{"compound": "SnGeSSe3", "space_group": "P21/m", "method": "MACE-MPA-0+D3(BJ) (machine-learned potential)", "average volume per atom [Å³ per atom]": 23.0}
{"compound": "Cu2MgSiSSe3", "space_group": "Cm, No. 8", "method": "GGA-PBEsol", "average volume per atom [Å³ per atom]": 20.7}
{"compound": "Ga2Zr2La", "space_group": "I4/mmm, No. 139", "method": "MACE-MPA-0 (machine-learned potential)", "average volume per atom [Å³ per atom]": 24.0}
{"compound": "AgCuMgI4", "space_group": "I-4, No. 82", "method": "HSE", "average volume per atom [Å³ per atom]": 36.3}